When CNH* dissociation into NH* and C* on Si-terminated HfSi(210), cell axes b < c < a is calculated with rev-vdW-DF2 (remark: the surface itself rearranges; a much lower path may exist), the breaking C-N bond distance at the TS is 1.88 Å, the imaginary frequency of the transition state (magnitude, rigid slab) is 366 cm^-1, the q_ads(TS), net Bader charge is -2.60 e and the ZPE(TS) − ZPE(reactant state) is -0.05 eV. We ran rev-vdW-DF2 on bond scission in CH3CNCH2* to give CH3CN* and CH2* on NiSi(010) with a mixed Ni–Si termination (axis convention b < a < c) and found that its breaking C-N bond distance at the TS is 2.32 Å, its imaginary frequency of the transition state (magnitude, rigid slab) is 223 cm^-1, its q_ads(TS), net Bader charge is -1.97 e and its ZPE(TS) − ZPE(reactant state) is -0.12 eV.